BiRh2Ca2 [#15]
functional: r²SCAN
N(E_F) including spin-orbit coupling: 0.32 per eV per atom